First-principles data

| formula | system | method | remark | isotropic ²⁹Si hyperfine coupling a [MHz] | axial ²⁹Si hyperfine coupling b (A∥ = a + 2b) [MHz] |
|---|---|---|---|---|---|
| c-Si | complex of the vacancy and interstitial hydrogen, charge -1, spin 1, about C3v symmetry, nucleus: Si with 4 Si at 2.36 Å, 3.95 Å from the atom with the most spin, mean of 3 alike | DD-PBE0 on HSE06 geometries | the ground state is unsure; the isotropic part lacks core polarization | -9.48 | -1.57 |